HISS predicts that intermetallic Mg3Pd2In (110) (P4/mmm) (film 4.4 angstroms in thickness) (remark: doubtful: it includes the strain energy of another functional's geometry) has a surface energy of 0.99 J/m2.

HSE06 gives the (001) facet of hafnium vanadium germanide HfVGe (P4/nmm) (film 21.6 angstroms in thickness) (remark: doubtful: it includes the strain energy of another functional's geometry) a surface energy of 2.39 J/m2.

r2SCAN gives SnAg2S2Se (100) (Cmc21) (film 6.1 angstroms in thickness) a surface energy of 0.20 J/m2.

r2SCAN predicts that the (11-20) facet of barium copper antimonide BaCuSb (P63/mmc) (film 6.8 angstroms in thickness) has a surface energy of 0.72 J/m2.

r2SCAN predicts that intermetallic ZrRh5In4 (110) (P4/mmm) (film 4.6 angstroms in thickness) has a surface energy of 1.32 J/m2.

r2SCAN gives ordered Rb0.5K2.5P (11-20) (P3m1) (film 11.3 angstroms in thickness) a surface energy of 0.27 J/m2.

PBEsol gives intermetallic Mg3Y3CuZn2 (10-10) (P-62m) (film 19.2 angstroms in thickness) a surface energy of 1.32 J/m2.

MACE-MPA-0 (machine-learned potential) predicts that the (110) surface of NbPt2 (I4/mmm) (4.8 Å film) has a surface energy of 1.58 J/m2.

r2SCAN+SOC predicts that the (001) surface of W3GaAl3Ge2 (C2) (20.0 Å film) (remark: doubtful: it includes the strain energy of another functional's geometry) has a surface energy of 2.05 J/m2.

MACE-MPA-0 (machine-learned potential) gives the (001) surface of TmSb (Fm-3m) (12.2 Å film) a surface energy of 0.59 J/m2.

r2SCAN+D3(BJ)-ATM gives copper silver sulfide (100) (Pnma) (film 11.9 angstroms in thickness) a surface energy of 0.85 J/m2.

PBEsol predicts that intermetallic CaTi2Ir3 (110) (P4/mmm) (film 8.6 angstroms in thickness) has a surface energy of 1.92 J/m2.

r2SCAN+D3(BJ) gives the (11-20) facet of hafnium tungsten nitride HfWN (P3m1) (film 6.2 angstroms in thickness) a surface energy of 2.85 J/m2.

HSE06 predicts that the (101) surface of YTi2Rh3 (P4/mmm) (8.8 Å film) (remark: doubtful: it includes the strain energy of another functional's geometry) has a surface energy of 2.06 J/m2.

vdW-DF-cx predicts that the (11-20) facet of cesium rubidium gold chloride CsRbAuCl (R3m) (film 12.0 angstroms in thickness) (remark: doubtful: it includes the strain energy of another functional's geometry) has a surface energy of 0.33 J/m2.

MACE-MPA-0 (machine-learned potential) gives the (101) surface of RhCu2Al3 (P4/mmm) (11.4 Å film) a surface energy of 1.44 J/m2.